First-principles data

TaHf$_5$ in P$\bar{6}$2m by WC → density of states N(E) averaged over approximately E$_F$ ± 0.2 eV 1.226 states/eV per atom